Crystal; Symmetry; Functional; Result
cubic Al1 Li1 Ti2; #225; r2SCAN; "largest atomic moment 0.89 μB; magnetisation 0.00 T; size of the spin polarisation at Fermi level 0.0 %; lead of parallel spins over the best other order -19 meV per magnetic atom"
hexagonal As1 La1 Mg1; #194; PBE; magnetic moment 0.00 μB per atom